Simulation summary

rhombohedral CsLuS2 (R-3m) by PBEsol => E_f -1.9 eV/atom
γ-Si2GeN4 by revPBE+D3 (remark: doubtful: it includes the strain energy of another functional's geometry) => energy of mixing ΔE_mix (reference states: Si3N4 and Ge3N4, both in space group Fd-3m) -41.52 meV atom⁻¹
orthorhombic TaTi3Si3Ge (Pmm2) by PBEsol => near-Fermi-level density of states (DOS, window half-width ≈ 0.4 eV) 0.592 states/eV per atom
orthorhombic Co2Cu3 (Immm) by PBEsol => E_f 0.2 eV/atom